| compound | symmetry | system | theory | result |
|---|---|---|---|---|
| monoclinic W5Mo7 | P2/m | vanadium atom occupying a Mo lattice site (site 4 of 4), 1 out of 14 | PBEsol | substitution energy E_sub -0.47 eV |
| monoclinic HfTaW2Si4C8 | Cm | - | PET-MAD-S 1.6 (machine-learned potential) | atomic volume 12.0 Å^3/atom |
| monoclinic In2AlPSb2 | Cm | neutral point defect V_Sb (site 1 of 4), 36 atoms per supercell | r²SCAN+D4 | calculated largest gap near EF 0.374 eV; calculated gap between the highest occupied and lowest unoccupied levels 0.000 eV |
| rhombohedral BaIr2PdGa4 | R-3m | - | BEEF-vdW | density of states N(E) averaged over approximately EF ± 0.2 eV 0.358 states/eV per atom |